Simulation summary

crystal  symmetry  theory  ε_2^inter(0.5 eV)  ε_2^inter(0.75 eV)  ε_2^inter(1 eV)  ε_2^inter(1.25 eV)  ε_2^inter(1.5 eV)  ε_2^inter(2 eV)
Ca2YAl9  R-3m  r2SCAN  100  78  65  46  41  27